Simulation summary

When a C atom (in C2H6N; bonded to 3 H and N; one of 4 alike) of reacted Sn(NMe2)4 (split into C4H12N2Sn (on Mo) and 2 × C2H6N (on Mo)) on pristine molybdenum (110) substrate (coverage 0.89 per nm²) is calculated with r2SCAN ΔSCF on r2SCAN+rVV10 geometries (remark: not checked against measurements; other products may be lower), the core-level C 1s binding-energy shift (relative to C bonded to 3 H and N in gaseous Sn(NMe2)4, after adding the adsorbate-free surface's work function) is -0.89 eV, the initial-state part of the C 1s shift (relative to C bonded to 3 H and N in gaseous Sn(NMe2)4, after adding the adsorbate-free surface's work function) is 1.59 eV and the final-state (screening) part of the C 1s shift (relative to C bonded to 3 H and N in gaseous Sn(NMe2)4, after adding the adsorbate-free surface's work function) is -2.48 eV.
We ran PBEsol ΔSCF on r2SCAN+rVV10 geometries on a C atom (in C11H13Hf; bonded to 3 H and Hf) of the adsorbed product of the step O-H* + HfCp2Me2 → O-Hf(C5H5)2Me* + CH4 on α-cristobalite SiO2(101) with 4.9 single silanols per nm² (coverage 0.61 per nm²) (remark: not checked against measurements; the product may have lower forms) and found that its core-level C 1s binding-energy shift (relative to C bonded to 3 H and Hf in gaseous HfCp2Me2) is 0.38 eV.
When a C atom (in C5H5; bonded to H and 2 C, and to Ru of the surface; C-C 1.42 to 1.46 Å, C-surface Ru 2.40 Å; one of 2 alike) of the adsorbed product of the step RuCp2 → Ru(C5H5)* + C5H5* on Ru(0001) surface with a 1/4 ML p(2×2) oxygen adlayer in hcp hollow sites (coverage 0.99 per nm²) is calculated with PBEsol ΔSCF on r2SCAN+rVV10 geometries (remark: not checked against measurements; the product may have lower forms), the core-level C 1s binding-energy shift (relative to C bonded to H, 2 C and Ru in gaseous RuCp2, after adding the adsorbate-free surface's work function) is -0.50 eV.
When a C atom (bonded to 3 H and C; one of 2 alike) of intact adsorbed SiH3(NEt2) on bare Si(100) slab with p(2×2) dimer buckling (coverage 0.85 per nm²) is calculated with r2SCAN ΔSCF on r2SCAN+rVV10 geometries (remark: not checked against measurements; at best metastable, as a reacted form is lower), the core-level C 1s binding-energy shift (relative to C bonded to 3 H and C in gaseous SiH3(NEt2)) is -0.31 eV, the initial-state part of the C 1s shift (relative to C bonded to 3 H and C in gaseous SiH3(NEt2)) is 1.36 eV and the final-state (screening) part of the C 1s shift (relative to C bonded to 3 H and C in gaseous SiH3(NEt2)) is -1.67 eV.
When a C atom (bonded to H, C and N; 1.1 Å below the adsorbate-free surface's top heavy atom) of intact adsorbed imidazole on am-HfO2 with a surface OH concentration of 6.7 per nm² (coverage 0.84 per nm²) is calculated with r2SCAN ΔSCF on r2SCAN+rVV10 geometries (remark: not checked against measurements; one small patch, and a learned potential made the glass), the core-level C 1s binding-energy shift (relative to C bonded to H, C and N in gaseous imidazole, 1.37 and 1.37 Å from its heavy neighbours) is -0.69 eV, the initial-state part of the C 1s shift (relative to C bonded to H, C and N in gaseous imidazole, 1.37 and 1.37 Å from its heavy neighbours) is 0.68 eV and the final-state (screening) part of the C 1s shift (relative to C bonded to H, C and N in gaseous imidazole, 1.37 and 1.37 Å from its heavy neighbours) is -1.37 eV.
We ran PBEsol ΔSCF on r2SCAN geometries on a C interstitial defect (C_{i}) in α-alumina (R-3c) (charge +2, atom: C with 3 O at 1.42 to 1.51 Å and 1 Al at 1.98 Å, part of the defect) (remark: such values missed their lab check; metastable, as the same atoms form a lower defect; less sure, as charge may have moved towards the hole) and found that its core-level C 1s binding-energy shift (relative to C on Al's site at charge +1) is -2.21 eV.
We ran PBEsol ΔSCF on r2SCAN+rVV10 geometries on a C atom (bonded to H, 2 C and Zr; one of 5 alike) of intact adsorbed ZrCp(NMe2)3 on am-InGaZnO4 with a surface OH concentration of 6.9 per nm² (coverage 0.86 per nm²) (remark: not checked against measurements; one small patch, and a learned potential made the glass; the surface is metastable, as it has a lower form; at best metastable, as a reacted form is lower) and found that its core-level C 1s binding-energy shift (relative to C bonded to H, 2 C and Zr in gaseous ZrCp(NMe2)3) is 0.12 eV.